Computed values

| Compound | Symmetry | System | Functional | Remark | Surface energy [J/m2] | experimental value |
|---|---|---|---|---|---|---|
| TiNb2Mo6 | P-1 | (010) surface, 13.3 Å film | LDA | doubtful: it includes the strain energy of another functional's geometry | 3.10 | - |
| orthorhombic Cu5 Ge1 Pd6(010) surface | No. 65 | 12.6 Å slab | PET-OMAD-S (machine-learned potential) | - | 1.61 | - |
| monoclinic As2 Nb3 P2 Ta1(010) surface | No. 8 | 5.1 Å slab | PET-OMat-S (machine-learned potential) | - | 2.35 | - |
| hexagonal Ca1 Ni1 Si2(112̄0) surface | No. 194 | 3.8 Å slab | r²SCAN | - | 1.26 | - |
| Pd3Sb2 | Ibam | (010) surface, 16.3 Å film | r²SCAN | - | 0.58 | - |
| tetragonal Al1 Co2 Ir1(110) surface | No. 123 | 5.5 Å slab | r2SCAN+rVV10 | - | 2.26 | - |
| rhombohedral Al4 Cu2 Fe1(0001) surface | No. 166 | 13.2 Å slab | GGA-PBEsol | - | 1.59 | - |
| orthorhombic Mg2 Pd3 Pt1(100) surface | No. 65 | 4.0 Å slab | r2SCAN+SOC | doubtful: it includes the strain energy of another functional's geometry | 1.60 | - |
| cubic Ge1 Pt1 Sn1(110) surface | No. 216 | 4.4 Å slab | r²SCAN | - | 0.74 | - |
| tetragonal Nb2 Ti1(110) surface | No. 139 | 11.5 Å slab | r2SCAN+SOC | - | 2.06 | - |
| orthorhombic Cl4 Cu2 K1 Li1(001) surface | No. 23 | 12.0 Å slab | HSE | - | 0.07 | - |
| monoclinic C5 Ti3 V2(010) surface | No. 12 | 4.2 Å slab | GGA-PBEsol | - | 1.92 | - |
| alpha-cristobalite silicon(IV) oxide(101) surface | No. 92 | 8.2 Å slab | r²SCAN | - | 1.20 | SiO2 (amorphous): mean surface energy = 0.27 J/m² (surface enthalpy) |
| CsHO | Pnma | (100) surface, 6.6 Å film | GGA-PBEsol | - | 0.21 | - |
| SrMg2Rh | Cmcm | (001) surface, 16.0 Å film | HSE | doubtful: it includes the strain energy of another functional's geometry | 0.72 | - |
| tetragonal Cu3 Pt4 Sn1(100) surface | No. 139 | 4.0 Å slab | r²SCAN | - | 1.75 | - |
| monoclinic Ir1 Si1 Te1(100) surface | No. 14 | 17.3 Å slab | GGA-PBEsol | - | 0.96 | - |
| alpha-TeVO4 | P21/c | (001) surface, 6.0 Å film | MACE-MPA-0 (machine-learned potential) | - | 0.43 | - |
| hexagonal Ag2 Al1 Ba1(101̄0) surface | No. 194 | 4.0 Å slab | GGA-PBEsol | - | 0.96 | - |
| rhombohedral Au1 Mg4 Pd1 Pt2(101̄0) surface | No. 166 | 6.5 Å slab | BEEF-vdW | doubtful: it includes the strain energy of another functional's geometry | 1.22 | - |
| tetragonal Rh2 Ru1(001) surface | No. 139 | 22.7 Å slab | r²SCAN | - | 2.53 | - |
| Pd2Au3CuSn6 | P-3m1 | (10-10) surface, 10.9 Å film | r²SCAN | - | 0.80 | - |
| trigonal Pt2 Ru1 Sc3(101̄0) surface | No. 164 | 3.9 Å slab | GAM | doubtful: it includes the strain energy of another functional's geometry | 1.72 | - |
| NiTa2O6 | P42/mnm | (001) surface, 18.0 Å film | PET-OMat-S (machine-learned potential) | - | 2.11 | - |